Computed values

When Cd5OS4 in I-4m2, tetragonal is calculated with r²SCAN+rVV10, the lowest optical vibration at Γ is 36 cm⁻¹, the highest vibration at Γ, with the longitudinal shift is 410 cm⁻¹ and the mean frequency of the polar vibrations is 247 cm⁻¹.

We ran r2SCAN on the Ni2VP3(010) surface in Pnma, orthorhombic (spin polarization neglected) and found that its work function is 5.2 eV.

When Sn2TeI2 in R-3m is calculated with HSE06 with spin-orbit coupling, the inversion energy by HSE06 (negative if inverted) is 0.94 eV, the band gap by HSE06 with spin-orbit coupling is 0.94 eV and the topological band gap by HSE06 is 0.00 eV.

When AgSrTeF in P4/nmm, tetragonal is calculated with derived from AMSET without the carriers' screening of phonons (r²SCAN's bands fitted to HSE06's, with spin-orbit coupling), and from the phonons' Boltzmann equation (r²SCAN+rVV10), the peak figure of merit with holes at 600 K for the lattice scaled from 300 K is 0.299.